We ran rev-vdW-DF2 on the reaction MoO2(acac)2* → MoO2(acac)* + acac* on Mo(110) precovered with 4.6 O per nm² (1.75 nm² cell, acac: acetylacetonate) (remark: DFT didn't follow the whole path; further bonds break past the saddle) and found that its Mo-O distance in the transition state (breaking bond) is 3.06 Å, its magnitude of the transition state's imaginary frequency (rigid slab) is 37 cm-1, its net Bader charge on the adsorbate in the transition state is -2.69 e and its zero-point correction to the forward barrier is -0.03 eV.